DFT results

r2SCAN+rVV10 predicts that charge-compensated Mg-doped tetragonal HfO2 (P42/nmc) with Mg on 3.12% of cation sites and vacancies on 1.56% of O sites (εxx = εyy = 0% referred to the polar phase's (001) plane, this phase's own lowest-energy orientation, one SQS realization, Hf31MgO63) (remark: the tetragonal cell is distorted, and is tetragonal only on average) has an effective coordination of Mg atoms of 4.8, a d_mean(Mg), bond length of 2.067 Å, an effective coordination of Hf atoms of 6.5, a d_mean(Hf), bond length of 2.125 Å, an effective coordination of O atoms of 3.3 and a d_mean(O), bond length of 2.126 Å.